Formula	Symmetry	Case	observed	Functional	Remark	Result
WO3	P4/nmm	neutral O interstitial, 32-atom cell	-	RPBE	-	net spin magnetization integrated over the cell 2.001 μ_B; max. atomic spin moment ms 1.465 μ_B
ordered Ga0.25Al0.75P0.25As0.75	R3m, #160	(11-20)-oriented surface, thickness t = 10.0 Å	-	PBE	-	mean nearest-neighbour distance 2.423 Å; height difference between the highest and lowest nuclei in the film 8.599 Å; minimum atomic pair distance r_min 2.327 Å
Si	-	freestanding sheet	-	PBE	-	mean nearest-neighbour distance 2.252 Å; vertical height h between the lowest and highest atoms 0.000 Å; average nearest-neighbor distance around Si (CN = 3) 2.252 Å
rock-salt InN	Fm-3m	(110) surface, 6.6 Å film	-	PBEsol	-	surface formation energy 1.61 J/m²
Ni1 Pd1	R-3m, #166	(10-10)-oriented surface, thickness t = 6.1 Å	-	PBEsol	-	total magnetic moment per atom 0.57 μB/atom
B2 Co3 Ni1	Cmmm, #65	gallium-on-cobalt substitution (Ga(Co)) (site 3 of 3), substituted fraction x = 1/18	-	PBEsol	-	D(E) averaged from about 0.4 eV below to about 0.4 eV above EF 0.933 states/eV per atom; degree of spin polarisation around EF -32.18 %; net spin magnetization integrated over the cell 12.19 μ_B; max. atomic spin moment ms 0.961 μ_B
ordered Ta0.5Nb1.5O5	P1, #1	-	-	r2SCAN	-	calculated band gap Eg 3.14 eV
Al5 Ba5 Pb1	P-6m2, #187	-	-	r2SCAN	-	D(E) averaged from about 0.4 eV below to about 0.4 eV above EF 0.418 states/eV per atom
Lu1 O7 Sc1 Si2	C2, #5	neutral oxygen vacancy defect (Vac(O)) (site 1 of 4), 33-site supercell, all Δμ = 0 relative to the elemental phases	-	MACE-MPA-0 (machine-learned potential)	-	defect formation enthalpy ΔHf 6.40 eV
Ge1 Sb2 Se4	R3m, #160	-	-	vdW-DF-cx	-	heat of formation -0.26 eV atom⁻¹
Ge1 Hf2 O8 Ti1	P2, #3	-	-	PBE0	doubtful: it includes the strain energy of another functional's geometry	energy of mixing ΔE_mix (reference states: HfTiO4 and HfGeO4, both in space group P2/c) -2.903 meV atom⁻¹
BeSnP2	I-42d	(110) surface, 3.8 Å film	-	r²SCAN+D3(BJ)	-	electron affinity 4.36 eV
Mo1 Nb1	Cmmm, #65	(010)-oriented surface, thickness t = 11.5 Å	-	LDA	doubtful	D(E) averaged from about 0.2 eV below to about 0.2 eV above EF 0.848 states/eV per atom
ordered GaSe0.5S0.5	P6_3mc, #186	freestanding sheet, thickness 1 layer	-	HSE06@PBE	-	calculated minimum vertical band gap 3.200 eV
ordered Sn0.5Ge0.5S0.5Se0.5	Pmc2_1, #26	-	-	rev-vdW-DF2	-	atomic volume 24.2 Å³ per atom
Bi1 Se1 Te1 Tl1	R3m, #160	(11-20)-oriented surface, thickness t = 6.6 Å	-	HSE06@PBE	-	IP 4.62 eV
Mo2Se3Te	Pmn21	neutral Te-on-Se antisite (site 2 of 3), 24-atom cell, from the pure elements	-	PBE+D3(BJ)	-	defect formation enthalpy ΔHf 0.66 eV
SbNbSe4	P2/m	sheet, 1 layer	-	PBE+D3(BJ)	-	cleaving energy 0.46 J/m²
ordered PbTe0.5Se0.5	Pmc2_1, #26	(110)-oriented surface, thickness t = 16.1 Å	-	PET-OMat-S (machine-learned potential)	-	surface formation energy 0.13 J/m²
FeSi-type OsSi	P213	-	band gap = 0.34 eV (cubic)	HSE06	-	calculated band gap Eg 1.16 eV
Ga1 Sb3 Se4 Te2	Cm, #8	-	-	vdW-DF-C09	-	heat of formation -0.26 eV atom⁻¹
Al1 As1 In2 P2	P3m1, #156	-	-	HSEsol	-	calculated band gap Eg 1.44 eV
GaB3N3As	Cm	-	-	PBE+D3(BJ)	-	unit cell dimension a 14.01 Å; unit-cell edge length b 2.843 Å; c-axis length 5.088 Å; ρ_calc 3.788 g/cc; mean nearest-neighbour distance 1.567 Å; β (conventional cell) 108.6 °
Al1 Ga5 N6	R3, #146	iron-on-gallium substitution (Fe(Ga)) (site 1 of 3), dopant: Fe, 10%	-	MS2	-	calculated largest eigenvalue gap in the neighborhood of the Fermi level 1.558 eV; calculated HOMO-LUMO energy gap ΔEHL 1.558 eV
GaAlN2	P3m1	neutral Ga vacancy, 36-atom cell	-	PBEsol	-	average outward displacement of the defect's nearest neighbors 0.169 Å; greatest distance moved by any host atom 0.189 Å
In2 P3 Tl1	P3m1, #156	(11-20)-oriented surface, thickness t = 8.4 Å	-	PBE	doubtful: it includes the strain energy of another functional's geometry	surface formation energy 0.53 J/m²
Sb4Se3Te3	Pm	Ge substituting for Sb (site 5 of 8), 1 in 16	-	PBE+D3(BJ)	-	unit cell dimension a 11.48 Å; unit-cell edge length b 4.081 Å; c-axis length 12.37 Å; average distance from the impurity site to the 6 nearest atoms 2.921 Å; per-atom volume change ΔV/V0 -1.032 %
InAlB4N6	Cm	Ge substituting for B (site 2 of 4), 1 in 12	-	PBEsol	-	unit cell dimension a 10.79 Å; unit-cell edge length b 2.783 Å; c-axis length 6.762 Å; average distance from the impurity site to the 4 nearest atoms 1.853 Å; per-atom volume change ΔV/V0 3.898 %
WSeTe	P-3m1	sheet, 2 layers	-	PBE+D3(BJ)	-	mean nearest-neighbour distance 2.603 Å; vertical height h between the lowest and highest atoms 10.03 Å; average spacing between neighboring layers 6.441 Å
Lu1 O3 Y1	R32, #155	-	-	PBE	-	unit cell dimension a 5.746 Å; c-axis length 15.11 Å
ordered Ga0.8Al0.2As	I-4, #82	(100)-oriented surface, thickness t = 18.2 Å	Ga0.8Al0.2As (alloy, F-43m): band gap = 1.76 eV (film, low temperature, -400 mV bias, photocurrent onset)	PBE0@PBE	-	calculated minimum vertical band gap 2.086 eV
Ga3Al2NP4	Cm	-	-	HSE06	-	calculated largest eigenvalue gap in the neighborhood of the Fermi level 0.463 eV; calculated HOMO-LUMO energy gap ΔEHL 0.463 eV